SiC (space group No. 8), neutral missing carbon atom (v_C) (next to 3 C), supercell of 30 atoms; r²SCAN (remark: doubtful); N(E) within ~0.4 eV of E_F 0.167 states/eV per atom
Sc4CN3 (space group Pm-3m); r²SCAN+D3(BJ); bulk modulus K 203 GPa
Bi4Sb2STe8 (space group C2/m), sheet, 2 layers; r²SCAN+rVV10; energy of cleavage 0.29 J/m²
trigonal Te (space group P3121), (0001) surface, 6.0 Å film; r²SCAN; specific surface energy 0.29 J/m²
ordered Mg0.5Zn0.5Sn0.5Ge0.5O3 (space group No. 146); rigid-ion Morse (force field); cell volume per atom 10.6 Å³ per atom
Si2CGe(11-20) surface (space group No. 156), slab thickness = 5.1 Å; GGA-PBE (remark: doubtful: it includes the strain energy of another functional's geometry); specific surface energy 0.54 J/m²
Sn3CdO4 (space group No. 38); PBE+D3(BJ); cell volume per atom 17.2 Å³ per atom
rock-salt PbSe (space group Fm-3m), (001) surface, 9.3 Å film; WC; E_vac − E_VBM 4.43 eV
MoP(10-10) surface (space group No. 194), slab thickness = 5.5 Å; GGA-PBEsol; specific surface energy 1.80 J/m²
HfZrS4 (space group P2/m), sheet, 3 layers; PBE0+D3(BJ); calculated energy gap 2.46 eV
Al3Ni2Co (space group No. 11); PET-OMat-S (machine-learned potential); frequency of the lowest Γ-point optical mode (negative values denote imaginary frequencies) 121.0 1/cm
TiHgN2(11-20) surface (space group No. 156), slab thickness = 6.9 Å; AM05; EA 2.51 eV
low-temperature argyrodite SnAg8Se6; PBE0; calculated largest gap near E_F 1.328 eV; calculated ε(lowest unoccupied) − ε(highest occupied) 1.328 eV; vs measured: optical gap = 0.83 eV (β', 295 K, absorption edge)
HfTaNbC3 (space group P3m1), (11-20) surface, 4.8 Å film; MACE-MPA-0 (machine-learned potential); specific surface energy 2.96 J/m²
OsRb2Br6(111) surface (space group No. 225), slab thickness = 11.9 Å; r²SCAN (remark: doubtful: it includes the strain energy of another functional's geometry); specific surface energy 0.08 J/m²
TiPdGe (space group P-62m), (10-10) surface, 18.9 Å film; r²SCAN; specific surface energy 1.70 J/m²
AlV2C MAX phase, substitutional molybdenum impurity at the vanadium site (Mo_V), sublattice concentration 1/16; r²SCAN; lattice constant a 2.895 angstrom; cell parameter along the c axis 13.14 angstrom; average distance from the dopant site to its 3 nearest neighbors 2.090 angstrom; ΔV_atom/V_atom 0.873 %
ordered PtGe0.5Si0.5(100) surface (space group No. 51), slab thickness = 4.9 Å; GGA-PBEsol; electron work function 4.99 eV
PdBa2O3(100) surface (space group No. 71), slab thickness = 9.7 Å; r²SCAN; N(E) within ~0.2 eV of E_F 0.264 states/eV per atom
Zn2BeS3 (space group No. 156); DFT-LDA; calculated minimum direct band gap 2.570 eV
ZnMnO3 (space group No. 155), substitutional lanthanum impurity at the manganese site (La_Mn), sublattice concentration 1/8; DFT-LDA; total magnetic moment per cell 4 Bohr magnetons; max. atomic spin moment m_s 2.732 Bohr magnetons
WTaN2 (space group No. 156); GGA-PBEsol; cell volume per atom 12.3 Å³ per atom
NiCoFe(11-20) surface (space group No. 156), slab thickness = 3.7 Å; r²SCAN; magnetic moment per atom 1.93 μB per atom
Al2CTe (space group R3m); PET-MAD-S 1.6 (machine-learned potential); elastic tensor component C44 33.82 GPa